DFT results

Compound  Symmetry  Case  Theory  Remark  Result
ZrWMoS₆  No. 8  two-dimensional structure, 1-layer slab  r2SCAN+D3(BJ)  -  electron affinity 5.9 eV
Ca2MgCu2  P-3m1  -  optB88-vdW  -  density of states within about 0.4 eV of the Fermi level 0.664 states/eV per atom
Co₂ZnAl₃  No. 123  -  DFT-LDA  -  net magnetic moment 0.1 μB per atom
Li₂RaGeSe₄  No. 121  -  PET-MAD-S 1.6 (machine-learned potential)  -  elastic constant C44 17.08 GPa; Poisson's ratio (Hill average) 0.328; longitudinal speed of sound in a polycrystal 3.569 km/s; transverse speed of sound in a polycrystal 1.804 km/s; elastic Debye temperature 199.7 K
(112̄0) SmTlS₂ surface  No. 166  slab thickness = 6.1 Å  SevenNet-0 (machine-learned potential)  -  surface energy 0.7 J/m²
Rh9BiP5  P1  close pair  CHGNet 0.3.0 (machine-learned potential)  doubtful: it relaxed to a cell whose proportions differ from the given one's by over 8%  interaction energy of the pair (negative for attraction) 0.175 eV
(0 1 0) PbTe₂ surface  No. 58  slab thickness = 11.8 Å  BEEF-vdW  doubtful: it includes the strain energy of another functional's geometry  surface energy 0.3 J/m²
CaF2-type CoSi₂  -  Ga_Co, substituted fraction x = 1/8  DFT (r2SCAN)  -  lattice constant a 5.372 Å; mean distance from the doped site to its 8 nearest neighbours 2.492 Å; change in volume per atom 3.260 %